Simulation summary

Crystal & System & Functional & Remark & Result \\
\hline
three-coordinate N bonded to three Si atoms in place of a dangling-bond Si near the HfO$_{2}$/Si(001) boundary & 0.6 Å into the Si from interface 1, the upper (001) face of Si against HfO2 & DFT-HSE06 & one site in one model; not checked against measurements & passivation reaction energy (negative if exothermic) exchanging atoms with N2 molecules and Si (Fermi level at mid-gap of Si) -0.68 eV \\
C vacancy with 4 N in place of 4 Si beside it near the interface of SiO2 on the polar faces of 4H-SiC & 3.8 Å into the 4H-SiC from interface 1, the Si face, (0001), of 4H-SiC against SiO2 & DFT-r2SCAN & one site in one model; includes a wider rearrangement of the stack; not checked against measurements & passivation reaction energy (negative if exothermic) exchanging atoms with N2 molecules and Si (Fermi level at mid-gap of 4H-SiC) 7.48 eV \\